As substituting for Si at the coincidence interface of C54 TiSi2(001) with Ta-terminated WC-type TaN(0001), a single solute atom per 1.38 nm², 7:19 in-plane cell ratio, misoriented by 4.2°, TaN strained -1.2%/-1.8%, shortest axis taken as a and longest as c
functional: DFT-r2SCAN
remark: not checked against measurements; an idealized interface, with no sites tried inside the TaN; the host has moments that may be an artifact; the conductor would break within itself first
free-surface segregation energy from a substitutional site in bulk TiSi2 (negative if bound), solute on the TiSi2 fracture surface: -0.88 eV